[r²SCAN] BLiO₃Zn (C222₁): theoretical energy band gap = 4.19 eV
[rev-vdW-DF2] BFS (R3m): theoretical energy band gap = 3.91 eV